Calculated properties

amorphous Ga-Zn-O with Ga:Zn = 5:1, O atom (neighbours Ga at 1.88 Å (which has 5 O), Ga at 2.01 Å (5 O), Zn at 2.02 Å (4 O), Zn at 2.30 Å (4 O)), no defects, quench #5, broadening = 1 eV, energy calibrated to expt. ZnO peak
functional: r2SCAN with half a core hole
remark: not checked against measurements; a learned potential made the glass
maximum cross-section σ_max of the 1st of 3 O K-edge absorption peaks: 0.91 Mb
cross section at the 2nd of 3 maxima in the O K-edge NEXAFS: 1.20 Mb
σ_abs at the 3rd of 3 O K-edge peaks: 0.92 Mb